Simulation summary

the gas-phase ion-pair formation e⁻ + Mo(NtBu)H2 → Mo(NtBu)H⁺ + H⁻ + e⁻ was studied in B2GP-PLYP-D3(BJ)//ωB97X-D3(BJ) (remark: not checked against measurements; spin-contaminated), where its 0 K thermochemical limit for the reaction equals 8.75 eV. Within PBE0-D3(BJ)//ωB97X-D3(BJ), dissociative ionization of gaseous In(SH)2 by electron impact to give In(SH) + SH⁺ + 2 e⁻ (remark: not checked against measurements) is found to have a 0 K thermochemical limit for the reaction of 11.83 eV. Within r2SCAN-D4//ωB97X-D3(BJ), the gas-phase DI channel e⁻ + GeF2Cl2 → 2e⁻ + GeFCl2⁺ + F (remark: not checked against measurements) is found to have a 0 K thermochemical limit for the reaction of 14.06 eV. Within PBE0-D3(BJ)//ωB97X-D3(BJ), the gas-phase dissociative electron attachment e⁻ + SiH(OEt) → Si(OEt)⁻ + H (remark: not checked against measurements) is found to have a 0 K thermochemical limit for the reaction of 2.47 eV. the gas-phase dissociative ionization e⁻ + GeCl3(SMe) → GeCl2(SMe) + Cl⁺ + 2 e⁻ was studied in r2SCAN-D4//ωB97X-D3(BJ) (remark: not checked against measurements), where its 0 K thermochemical limit for the reaction equals 16.71 eV. the gas-phase dissociative electron attachment e⁻ + AlMe(OSiH3) → Al(OSiH3) + CH3⁻ was studied in B2GP-PLYP-D3(BJ)//ωB97X-D3(BJ) (remark: not checked against measurements), where its 0 K thermochemical limit for the reaction equals 1.40 eV. the gas-phase dissociative electron attachment e⁻ + ZnEt(NH2) → Zn(NH2) + C2H5⁻ was studied in B2GP-PLYP-D3(BJ)//ωB97X-D3(BJ) (remark: not checked against measurements), where its 0 K thermochemical limit for the reaction equals 3.26 eV. the gas-phase dissociative ionization e⁻ + HfCl2Br → HfCl2 + Br⁺ + 2 e⁻ was studied in ωB97M-V//ωB97X-D3(BJ) (remark: not checked against measurements), where its 0 K thermochemical limit for the reaction equals 15.98 eV. the gas-phase ion-pair formation e⁻ + InMe2(AsH3) → InMe2⁻ + AsH3⁺ + e⁻ was studied in B2GP-PLYP-D3(BJ)//ωB97X-D3(BJ) (remark: not checked against measurements), where its 0 K thermochemical limit for the reaction equals 8.64 eV. Within PBE0-D3(BJ)//ωB97X-D3(BJ), the ionizing electron–Ni(CO)2(NH3) collision in the gas phase that yields the Ni(CO)2 cation, a neutral NH3 fragment and 2 free electrons (remark: not checked against measurements; the double hybrid and the other functionals disagree) is found to have a 0 K thermochemical limit for the reaction of 8.44 eV. the ionizing electron–Mn(OH)2 collision in the gas phase that yields the Mn(OH) cation, a neutral OH fragment and 2 free electrons was studied in PBE0-D3(BJ)//ωB97X-D3(BJ) (remark: not checked against measurements), where its 0 K thermochemical limit for the reaction equals 11.72 eV. the gas-phase dissociative ionization e⁻ + GaMe2Et → GaMe2⁺ + C2H5 + 2 e⁻ was studied in r2SCAN-D4//ωB97X-D3(BJ) (remark: not checked against measurements), where its 0 K thermochemical limit for the reaction equals 8.74 eV. the gas-phase dissociative ionization e⁻ + BH2(NEt2) → BH2⁺ + NEt2 + 2 e⁻ was studied in ωB97M-V//ωB97X-D3(BJ) (remark: not checked against measurements), where its 0 K thermochemical limit for the reaction equals 13.79 eV. the gas-phase dissociative ionization e⁻ + AlF3(CO) → AlF2(CO) + F⁺ + 2 e⁻ was studied in B2GP-PLYP-D3(BJ)//ωB97X-D3(BJ) (remark: not checked against measurements), where its 0 K thermochemical limit for the reaction equals 24.24 eV. Within r2SCAN-D4//ωB97X-D3(BJ), the gas-phase dissociative ionization e⁻ + Nb(SH)2 → Nb(SH) + SH⁺ + 2 e⁻ (remark: not checked against measurements) is found to have a 0 K thermochemical limit for the reaction of 14.01 eV. the gas-phase ion-pair formation e⁻ + nacnac → CH3NCCHC(CH3)NCH3⁺ + CH3⁻ + e⁻ (parent molecule: the neutral radical of the N,N'-dimethyl-2,4-pentanediiminato ligand) was studied in B2GP-PLYP-D3(BJ)//ωB97X-D3(BJ) (remark: not checked against measurements; spin-contaminated), where its 0 K thermochemical limit for the reaction equals 8.83 eV.